Calculated properties

1. O-precovered Ru(0001) (0.25 ML, hcp sites, 2×2), Cl atom (bonded to W, and to 2 Ru of the surface) of intact adsorbed WOCl4, coverage 0.99 per nm²: r²SCAN+rVV10 (remark: at best metastable, as a reacted form is lower) length of the Cl–W bond 2.59 Å, shortest Cl–Ru_surf bond distance 2.45 Å, d_max(Cl–Ru_surf) 2.47 Å, vertical distance above the highest heavy atom of the adsorbate-free surface 1.0 Å
2. Mo(110) with half a monolayer of O adsorbed at three-fold hollows in a (2×1) pattern, Cl atom (in Cl4W; bonded to W; one of 2 alike) of reacted WCl5 (split into Cl4W (on Mo and O) and Cl (on Mo)), coverage 0.89 per nm²: r²SCAN+rVV10 (remark: other products may be lower) length of the Cl–W bond 2.33 Å, vertical distance above the highest heavy atom of the adsorbate-free surface 2.2 Å
3. amorphous HfO2 with 6.7 OH per nm², Cl atom (bonded to W; accepting an H bond from O; one of 5 alike) of intact adsorbed WCl6, coverage 0.84 per nm²: r²SCAN+rVV10 (remark: one small patch, and a learned potential made the glass; at best metastable, as a reacted form is lower; a bond of the surface opens) length of the Cl–W bond 2.53 Å, H···acceptor distance of the hydrogen bond accepted from O 1.97 Å, vertical distance above the highest heavy atom of the adsorbate-free surface 1.1 Å